First-principles data

| formula | space group | case | functional | result |
|---|---|---|---|---|
| SrZrO$_3$ | Pnma, orthorhombic | (001) surface, 8.7 Å film | DFT-PBE | ionization potential 5.69 eV |
| ordered Cd$_{0.5}$Zn$_{0.5}$S$_{0.5}$Se$_{0.5}$ | P3m1, trigonal | - | DFT-PBE | formation energy -0.63 eV/atom |